DFT-PBEsol predicts that the In2Ga2N3As (11-20) surface (space group R3m) (8.9 Å thick film) has an electron affinity of 4.62 eV.